{"formula": "diamond (carbon)", "case": "substitutional oxygen, charge -1, spin 1/2, about Cs symmetry, nucleus: C with 4 C at 1.47 to 1.55 Å, 1.47 Å from the atom with the most spin, mean of 2 alike", "xc": "hybrid DFT (HSE06)", "A(¹³C) principal value (smallest in magnitude) [MHz]": -22.9, "principal ¹³C hyperfine coupling constant of intermediate magnitude [MHz]": -25.4, "A(¹³C) principal value (largest in magnitude) [MHz]": -26.1, "core-polarization contribution to the ¹³C isotropic hyperfine coupling constant [MHz]": 3.14}
{"formula": "substitutional Cl on the O site in amorphous In-Ga-O (In:Ga = 2:1)", "xc": "DFT (r2SCAN)", "remark": "a learned potential made the glass; not checked against measurements; only 4 of 8 sites gave a value; the sites that gave a value needn't be typical", "standard deviation across sites of the reaction energy ΔE for V_O (q = 0) + ½Cl2 → filled vacancy (q = +1) at EF = E_CBM [eV]": 0.63, "standard deviation across sites of the reaction energy ΔE for V_O (q = +2) + ½Cl2 → filled vacancy (q = +1) at EF = E_CBM [eV]": 0.20}
{"formula": "amorphous Al2O3 surface bearing 7.2 OH groups per nm²", "case": "reaction O-[C2H6ClSi]* + MoO2Cl2 → O-MoO2Cl* + [C2H6ClSi]Cl at a full inhibitor layer of dichlorodimethylsilane (bound by SiMe2Cl2 + H* → SiC2H6Cl* + HCl; 3.6 per nm²), 1.11 nm² cell, gas at 10 Pa", "xc": "transition-state theory on r2SCAN+rVV10", "remark": "not checked against measurements; one patch of a glass that a learned potential made; the slab has a lower form; with estimated vibrations", "common logarithm of the net per-site reaction rate in s⁻¹ at 250 °C, competition from other reactions ignored": -16.5, "common logarithm of the net per-site reaction rate in s⁻¹ at 400 °C, competition from other reactions ignored": -12.9, "common logarithm of the net per-site reaction rate in s⁻¹ at 550 °C, competition from other reactions ignored": -10.5}
{"formula": "gas-phase dissociation PMe2⁻ → PMe⁻ + CH3", "xc": "ωB97M-V//ωB97X-D3(BJ)", "remark": "not checked against measurements", "ΔE of dissociation at 0 K [eV]": 2.92}
{"formula": "reaction Ta(N(CH3)2)2N* → Ta(N(CH3)2)2* + N* on N-terminated ε-TaN(10-11)", "xc": "rev-vdW-DF2", "remark": "this method puts whole depositions too far uphill", "ΔrE for separately adsorbed species [eV]": 1.27}
{"formula": "gaseous Ru(cod)⁻", "case": "doublet, anion of: (1,5-cyclooctadiene)ruthenium", "xc": "ωB97X-D3(BJ)", "remark": "more diffuse functions might bind the anion more", "ZPE [eV]": 4.955}
{"formula": "beryllium–ruthenium neutral-atom pair in isolation", "case": "lowest electronic state found, head-on collision, by centre-of-mass energy", "xc": "scalar-relativistic ωB97M-V", "remark": "not checked against measurements", "distance of closest approach at 1000 eV [angstrom]": 0.3546, "distance of closest approach at 3000 eV [angstrom]": 0.2157}
{"formula": "polar orthorhombic (Pca21) ZrO2 with Ba on 6.25% of the cation sites and compensating vacancies on 3.12% of the O sites", "case": "(001) film at 0% biaxial strain, one quasi-random Zr30Ba2O62 cell", "xc": "r2SCAN+rVV10", "Ba effective coordination number": 6.8, "mean Ba bond length [angstrom]": 2.612, "Zr effective coordination number": 6.5, "mean Zr bond length [angstrom]": 2.140, "O effective coordination number": 3.2, "mean O bond length [angstrom]": 2.140}
{"formula": "a-Si3N4 slab terminated by NH2 (4.3 nm⁻²) and NH (4.3 nm⁻²)", "case": "H2 adsorbed on a full inhibitor layer of hexafluoroacetylacetone (enol) (bound by Hhfac + NH2* → C5HO2F6* + NH3; 1.7 per nm²), 1.16 nm² cell", "xc": "r2SCAN+rVV10", "remark": "one patch of a glass that a learned potential made; the slab has a lower form", "minimum H(molecule)–O(surface) distance [angstrom]": 2.67, "net Bader charge on the adsorbed molecule [e]": 0.00}
{"formula": "amorphous SiO2 with 4.1 OH per nm²", "case": "HfCl4 adsorbed on a full inhibitor layer of butylphosphonic acid (bound by BuPO3H2 + OH* → PC4H10O3* + H2O; 3.4 per nm²), 1.45 nm² cell", "xc": "transition-state theory on HSE06-D3(BJ)//r2SCAN+rVV10", "remark": "not checked against measurements; one patch of a glass that a learned potential made; the slab has a lower form; with estimated vibrations", "Arrhenius E_des for intact molecular desorption at 250 °C [eV]": 1.96, "log10 of the molecular desorption rate constant in s⁻¹ at 150 °C": -6.2, "log10 of the molecular desorption rate constant in s⁻¹ at 250 °C": -1.7, "log10 of the molecular desorption rate constant in s⁻¹ at 350 °C": 1.3}
{"formula": "aqueous [Sb(C3H2O4)(OH)(H2O)2]", "case": "square pyramidal, singlet, ligand bound by 2 carboxyl O; ligand, in any protonation state: malonate", "xc": "ωB97M-V/SMD//B3LYP-D4 with 12 explicit outer waters", "sum of IAO charges on the outer-shell water molecules [e]": 0.01}
{"formula": "silicon", "case": "substitutional carbon paired with an interstitial chlorine atom, charge +1, C1 symmetry, local vibrational mode: the 2nd highest of 3, mainly a stretch of Si-C", "xc": "HSE06 at r2SCAN's lattice", "ω_harm (64-site cell, 1 k-point) [cm⁻¹]": 623}
{"formula": "the Hf vacancy on Si-terminated C49 HfSi2(021)", "case": "ideal cut", "xc": "DFT-PBEsol", "remark": "the same calculation in r2SCAN missed its lab check on pure metals' adatoms; its lowest form is Si vacancy plus Hf vacancy plus Si adatom; a lower path may exist; a lower form of the defect may exist; another, rearranged cut of this plane is lower; this ideal face wouldn't be stable in equilibrium", "migration energy barrier Em across [100] with respect to the path's lowest metastable configuration [eV]": 3.32, "height of the saddle point above the unreconstructed defect for motion across [100] [eV]": 3.13}
{"formula": "amorphous In-Ga-Zn oxide (In:Ga:Zn = 1:3:6)", "case": "Zn atom (bonded to 3 O; to 4 O without the defect; 2.37 Å from the defect) at an O vacancy (charge +2; the missing O was bonded to 1 Ga and 3 Zn; nearest metals Ga at 2.1 Å, Zn at 2.4 Å, Zn at 2.4 Å, Zn at 2.6 Å and Zn at 2.9 Å)", "xc": "DFT (r2SCAN)", "remark": "not checked against measurements; a learned potential made the glass; includes a lasting rearrangement of the glass; without the cell's charged background, about 0.2 eV higher per unit of positive charge; with the core hole its sign may differ", "ΔEB(Zn 1s, initial state) with respect to the pristine-film Zn average [eV]": 0.78, "ΔEB(Zn 1s, initial state) with respect to the same site in the defect-free cell [eV]": 0.99}
{"formula": "HfO2 (polar orthorhombic Pca2₁) doped with In on 12.5% of the cation sublattice and charge-balanced by vacancies on 3.12% of O sites", "case": "stress-free, one quasi-random Hf28In4O62 cell", "xc": "DFT (LDA)", "remark": "not checked against measurements", "unit-cell parameter a [angstrom]": 5.182, "b-axis lattice constant [angstrom]": 5.001, "c lattice parameter [angstrom]": 5.027}
{"formula": "gallium arsenide", "sg": "F-43m", "case": "ordered alloy with B on 1 of 8 Ga sites, neutral Ga7BAs8 cell of symmetry F-43m, in tension along [111], other stresses relaxed", "xc": "DFT (r2SCAN)", "minimum B–As distance at maximum stress among atoms that are neighbors in the unstrained crystal [angstrom]": 2.17, "d_max(B–As) at peak stress over pairs that are neighbors at zero strain [angstrom]": 2.62, "minimum Ga–As distance at maximum stress among atoms that are neighbors in the unstrained crystal [angstrom]": 2.43, "d_max(Ga–As) at peak stress over pairs that are neighbors at zero strain [angstrom]": 2.65}